DFT results

perovskite CaTiO3:Bi,Sc (2 Bi_Ca + 2 Sc_Ti per 8 f.u.), one SQS supercell, lattice and ions fully relaxed
functional: r2SCAN+rVV10
remark: not checked against measurements; the perovskite cell's tilts and polarity may come from its cation order
E_form from 0.75 perovskite-type CaTiO3 and 0.25 perovskite-type BiScO3: 94.0 meV per formula unit